- hydrogen interstitial close to the amorphous Hf0.5Zr0.5O2/amorphous SiO2 interface, 0.1 Å from interface 1 in a-Hf0.5Zr0.5O2, bonded to 1 O for q = +1 and to 1 Hf for q = -1: HISS (remark: one site in one model; a metastable level in HSE06; its depth differs with its charge; the same calculation in HSE06 missed its lab check) E(+1/0) − E_V, with E_V of amorphous Hf0.5Zr0.5O2 6.04 eV